First-principles data

Formula	Space group	Case	Theory	Remark	ΔE_b for electron capture, q = +1 (classical, from potential energy curves along the configuration coordinate) [eV]	Marcus-theory energy barrier to electron capture, initial charge +1 [eV]
monoclinic hafnium(IV) oxide	P21/c	Ru at an interstitial site (Ru_{i}), spin magnetic moments of 1 and 0 μB in charge states +1 and 0, respectively	HISS	such barriers missed their lab check, and real ones can be far lower	0.21	0.21